Within r2SCAN + spin-orbit coupling, Tl2HfI6 (space group R-3) is found to have a VB spin splitting of 0.00 meV, a linear-in-k valence-band spin-splitting parameter of 0.00 eV Å, a conduction-band split-off energy of 0.19 eV, a conduction-band spin splitting of 0.00 meV and a spin-splitting parameter α of the conduction band of 0.00 eV Å.
Na3LiTi2O6 (space group C2/m, no. 12) was studied in r2SCAN + spin-orbit coupling, where its VB spin splitting equals 0.00 meV, its linear-in-k valence-band spin-splitting parameter equals 0.00 eV Å, its conduction-band spin splitting equals 0.00 meV and its spin-splitting parameter α of the conduction band equals 0.00 eV Å.
Within r2SCAN + spin-orbit coupling, Nb4Co5Sb5 (space group I-4) is found to have a VB spin splitting of 4 meV, a linear-in-k valence-band spin-splitting parameter of 0.11 eV Å, a conduction-band spin splitting of 19 meV and a spin-splitting parameter α of the conduction band of 0.19 eV Å.
Hg3GeS2F6 (space group P-3m1) was studied in r2SCAN + spin-orbit coupling, where its VB spin splitting equals 0.00 meV, its linear-in-k valence-band spin-splitting parameter equals 0.00 eV Å, its conduction-band spin splitting equals 0.00 meV and its spin-splitting parameter α of the conduction band equals 0.00 eV Å.
Within r2SCAN + spin-orbit coupling, K2MgSn2S6 (space group C2/m, no. 12) is found to have a VB spin splitting of 0.00 meV, a linear-in-k valence-band spin-splitting parameter of 0.00 eV Å, a conduction-band spin splitting of 0.00 meV and a spin-splitting parameter α of the conduction band of 0.00 eV Å.
Within r2SCAN + spin-orbit coupling, Rb2Cd3O4 (space group C2/c, no. 15) is found to have a VB spin splitting of 0.00 meV, a linear-in-k valence-band spin-splitting parameter of 0.00 eV Å, a conduction-band spin splitting of 0.00 meV and a spin-splitting parameter α of the conduction band of 0.00 eV Å.
Within r2SCAN + spin-orbit coupling, C22H28N2O4 (space group P-1, no. 2) is found to have a VB spin splitting of 0.00 meV, a linear-in-k valence-band spin-splitting parameter of 0.00 eV Å, a conduction-band spin splitting of 0.00 meV and a spin-splitting parameter α of the conduction band of 0.00 eV Å.
C16H14BN6Tl (space group P21) was studied in r2SCAN + spin-orbit coupling, where its VB spin splitting equals 4 meV, its conduction-band spin splitting equals 30 meV and its spin-splitting parameter α of the conduction band equals 0.31 eV Å.
SrB2S3O13 (space group Pnma, no. 62) was studied in r2SCAN + spin-orbit coupling, where its VB spin splitting equals 0.00 meV, its linear-in-k valence-band spin-splitting parameter equals 0.00 eV Å, its conduction-band spin splitting equals 0.00 meV and its spin-splitting parameter α of the conduction band equals 0.00 eV Å.
Within r2SCAN + spin-orbit coupling, CsMgCl3 (space group P63/mmc, no. 194) is found to have a VB spin splitting of 0.00 meV, a linear-in-k valence-band spin-splitting parameter of 0.00 eV Å, a conduction-band spin splitting of 0.00 meV and a spin-splitting parameter α of the conduction band of 0.00 eV Å.
Cs4USe5 (space group I4, no. 79) was studied in r2SCAN + spin-orbit coupling, where its VB spin splitting equals 1 meV and its conduction-band spin splitting equals 6 meV.
Cs2Rb2KCuSb2 (space group R-3m) was studied in r2SCAN + spin-orbit coupling, where its VB spin splitting equals 0.00 meV, its linear-in-k valence-band spin-splitting parameter equals 0.00 eV Å, its conduction-band spin splitting equals 0.00 meV and its spin-splitting parameter α of the conduction band equals 0.00 eV Å.